| crystal | system | functional | remark | result |
|---|---|---|---|---|
| solid Cr(tBu-amd)2(C5H7N2) (C5H7N2 has SMILES Cc1cc(C)[n-]n1) | molecular solid crystallizing in P21/c, primitive cell containing 4 formula units | r2SCAN+rVV10//rev-vdW-DF2 | the same calculation in rev-vdW-DF2 missed its lab check on differences between like compounds | electronic sublimation energy (no vibrational corrections) 146.1 kJ mol⁻¹; latent heat of sublimation at 298 K, estimated by subtracting 2RT from the static energy 141.1 kJ mol⁻¹ |
| sublimation 1/4 Na4(C8H6F6NO)4(s) → NaC8F6H6NO(g) (C8H6F6NO has SMILES C=CCN=C(C=C([O-])C(F)(F)F)C(F)(F)F) | disordered molecular crystal modeled as ordered, space group P21/c, 4 formula units in the primitive cell | rev-vdW-DF2 | this method missed its lab check on differences between like compounds; this functional's sublimation energies depend on the pseudopotentials | electronic sublimation energy (no vibrational corrections) 160.6 kJ mol⁻¹; latent heat of sublimation at 298 K, estimated by subtracting 2RT from the static energy 155.6 kJ mol⁻¹ |
| solid Pb(C4H10NS)2 (C4H10NS has SMILES CN(C)CC[S-]) | molecular crystal, space group P212121, 4 formula units per primitive cell, an ordered model of a disordered crystal | rev-vdW-DF2 | this method missed its lab check on differences between like compounds; this functional's sublimation energies depend on the pseudopotentials | electronic sublimation energy (no vibrational corrections) 128.8 kJ mol⁻¹; sublimation enthalpy ΔH_sub at 298 K 125.2 kJ mol⁻¹; E_coh (relative to isolated molecules at the in-crystal geometry) 136.3 kJ mol⁻¹; monomer relaxation energy E(optimized) − E(crystal geometry) -7.5 kJ mol⁻¹ |
| sublimation Zn2(C9H18NO)2(Et)2(s) → Zn2(C9H18NO)2(Et)2(g) (C9H18NO has SMILES CC1(C)CCCC(C)(C)N1[O-]) | molecular crystal, space group P-1, Z = 1 per primitive cell, ordered model of a disordered crystal | r2SCAN+rVV10//rev-vdW-DF2 | the same calculation in rev-vdW-DF2 missed its lab check on differences between like compounds | electronic sublimation energy (no vibrational corrections) 148.7 kJ mol⁻¹; sublimation enthalpy ΔH_sub at 298 K 145.4 kJ mol⁻¹ |
| solid Hf(C5H9N2)4 (C5H9N2 has SMILES CC(=N)C=C(C)[NH-]) | molecular crystal, P21/c symmetry, primitive-cell Z = 8, hypothetical structure with the Zr analogue as template | PBE0-D4//rev-vdW-DF2 | the same calculation in rev-vdW-DF2 missed its lab check on differences between like compounds | electronic sublimation energy (no vibrational corrections) 143.3 kJ mol⁻¹; latent heat of sublimation at 298 K, estimated by subtracting 2RT from the static energy 138.3 kJ mol⁻¹; DFT-D4 dispersion term in the electronic sublimation energy 164.8 kJ mol⁻¹ |
| sublimation reaction 2 ZnBr2(s) → Zn2Br4(g) | framework structure with I41/acd symmetry and 16 formula units per primitive cell | PBE0-D4//rev-vdW-DF2 | the same calculation in rev-vdW-DF2 missed its lab check on differences between like compounds | electronic sublimation energy (no vibrational corrections) 206.6 kJ mol⁻¹; sublimation enthalpy ΔH_sub at 298 K 201.7 kJ mol⁻¹ |
| solid Co(phen)(acac)2 | molecular crystal, space group Pbcn, 4 formula units per primitive cell | r2SCAN-D4//rev-vdW-DF2 | the same calculation in rev-vdW-DF2 missed its lab check on differences between like compounds | electronic sublimation energy (no vibrational corrections) 174.0 kJ mol⁻¹; latent heat of sublimation at 298 K, estimated by subtracting 2RT from the static energy 169.1 kJ mol⁻¹; DFT-D4 dispersion term in the electronic sublimation energy 100.6 kJ mol⁻¹ |
| solid Ti(C15H27N2)(C7H7) (C15H27N2 has SMILES CC(C)(C)c1nc(C(C)(C)C)c(C(C)(C)C)[n-]1, C7H7 has SMILES C1=CC=C[CH-]C=C1) | molecular crystal, P21/c symmetry, primitive-cell Z = 4, hypothetical structure with the Zr analogue as template | r2SCAN-D4//rev-vdW-DF2 | the same calculation in rev-vdW-DF2 missed its lab check on differences between like compounds | electronic sublimation energy (no vibrational corrections) 109.9 kJ mol⁻¹; latent heat of sublimation at 298 K, estimated by subtracting 2RT from the static energy 104.9 kJ mol⁻¹; DFT-D4 dispersion term in the electronic sublimation energy 77.2 kJ mol⁻¹ |
| sublimation 1/2 Al2(C4H11OSi)2(CH2SiMe3)4(s) → AlC12H33OSi3(g) (C4H11OSi has SMILES C[Si](C)(C)C[O-], CH2SiMe3 has SMILES C[Si](C)(C)[CH2-]) | molecular crystal, P-1 symmetry, primitive-cell Z = 2, hypothetical structure with the Ga analogue as template | r2SCAN-D4//rev-vdW-DF2 | the same calculation in rev-vdW-DF2 missed its lab check on differences between like compounds | electronic sublimation energy (no vibrational corrections) 200.2 kJ mol⁻¹; sublimation enthalpy ΔH_sub at 298 K 194.7 kJ mol⁻¹ |
| solid Ho(C12H19N2)3 (C12H19N2 has SMILES CC(C)N=C(C#CC1CC1)[N-]C(C)C) | disordered molecular crystal modeled as ordered, space group P-1, 2 formula units in the primitive cell | rev-vdW-DF2 | this method missed its lab check on differences between like compounds; this functional's sublimation energies depend on the pseudopotentials | electronic sublimation energy (no vibrational corrections) 203.7 kJ mol⁻¹; latent heat of sublimation at 298 K, estimated by subtracting 2RT from the static energy 198.7 kJ mol⁻¹; E_coh (relative to isolated molecules at the in-crystal geometry) 223.0 kJ mol⁻¹; monomer relaxation energy E(optimized) − E(crystal geometry) -19.3 kJ mol⁻¹ |
| sublimation 1/2 Al2(C17H32N3)2(OMe)2(Me)2(s) → AlC19H38N3O(g) (C17H32N3 has SMILES CCN(CC)C(=NC1CCCCC1)[N-]C1CCCCC1) | molecular solid crystallizing in C2/c, primitive cell containing 2 formula units | r2SCAN+rVV10//rev-vdW-DF2 | the same calculation in rev-vdW-DF2 missed its lab check on differences between like compounds | electronic sublimation energy (no vibrational corrections) 191.0 kJ mol⁻¹; sublimation enthalpy ΔH_sub at 298 K 187.4 kJ mol⁻¹ |
| solid Ru(C17H29)(C13H19) (C17H29 has SMILES CC(C)(C)c1cc(C(C)(C)C)[c-](C(C)(C)C)c1, C13H19 has SMILES C=C(C)[CH-]C1=CCC2CC1C2(C)C) | molecular crystal, space group P212121, 4 formula units per primitive cell, hypothetical packing copied from the Fe analogue | PBE0-D4//rev-vdW-DF2 | the same calculation in rev-vdW-DF2 missed its lab check on differences between like compounds | electronic sublimation energy (no vibrational corrections) 112.8 kJ mol⁻¹; latent heat of sublimation at 298 K, estimated by subtracting 2RT from the static energy 107.8 kJ mol⁻¹; DFT-D4 dispersion term in the electronic sublimation energy 139.3 kJ mol⁻¹ |
| solid Rh(C12H21Si)(C5H11Si)2 (C12H21Si has SMILES Cc1c(C)c([Si](C)(C)C)[c-](C)c1C, C5H11Si has SMILES [CH-]=C[Si](C)(C)C) | molecular solid, SG P212121, 4 f.u./primitive cell | rev-vdW-DF2 | this method missed its lab check on differences between like compounds; this functional's sublimation energies depend on the pseudopotentials | electronic sublimation energy (no vibrational corrections) 134.0 kJ mol⁻¹; latent heat of sublimation at 298 K, estimated by subtracting 2RT from the static energy 129.0 kJ mol⁻¹; E_coh (relative to isolated molecules at the in-crystal geometry) 151.8 kJ mol⁻¹; monomer relaxation energy E(optimized) − E(crystal geometry) -17.8 kJ mol⁻¹ |
| solid Os(cod)(C7H5F3) (C7H5F3 has SMILES FC(F)(F)c1ccccc1) | molecular crystal, space group P212121, 4 formula units per primitive cell, hypothetical crystal structure derived from that of the Ru analogue | rev-vdW-DF2 | this method missed its lab check on differences between like compounds; this functional's sublimation energies depend on the pseudopotentials | electronic sublimation energy (no vibrational corrections) 111.2 kJ mol⁻¹; latent heat of sublimation at 298 K, estimated by subtracting 2RT from the static energy 106.3 kJ mol⁻¹; E_coh (relative to isolated molecules at the in-crystal geometry) 114.3 kJ mol⁻¹; monomer relaxation energy E(optimized) − E(crystal geometry) -3.1 kJ mol⁻¹ |
| solid C10H14GeN2 (SMILES CC(C)(C)[N]1[Ge][NH]c2ccccc21) | molecular solid crystallizing in P-1, primitive cell containing 16 formula units | r2SCAN-D4//rev-vdW-DF2 | the same calculation in rev-vdW-DF2 missed its lab check on differences between like compounds | electronic sublimation energy (no vibrational corrections) 97.4 kJ mol⁻¹; latent heat of sublimation at 298 K, estimated by subtracting 2RT from the static energy 92.5 kJ mol⁻¹; DFT-D4 dispersion term in the electronic sublimation energy 57.9 kJ mol⁻¹ |
| solid Os(C11H18)(cod) (C11H18 has SMILES C=C(CC(C)=C([CH2-])C)[C-](C)C) | molecular crystal, P21/c symmetry, primitive-cell Z = 4, hypothetical structure with the Ru analogue as template | r2SCAN+rVV10//rev-vdW-DF2 | the same calculation in rev-vdW-DF2 missed its lab check on differences between like compounds | electronic sublimation energy (no vibrational corrections) 132.8 kJ mol⁻¹; latent heat of sublimation at 298 K, estimated by subtracting 2RT from the static energy 127.8 kJ mol⁻¹ |